Calculated properties

MACE-MPA-0 (machine-learned potential) predicts that the Br_Te defect (site 1 of 3) in VPd3Te8 [C2/m] (1 out of 24) (remark: not the ground state) has a substitutional energy of -0.34 eV. rSCAN gives the neutral Nb_Ga defect in gallium orthoniobate (GaNbO4) [I4_1md] (36-atom simulation cell, with respect to the elemental phases) (remark: doubtful: it includes the strain energy of another functional's geometry) a defect formation energy of -1.49 eV.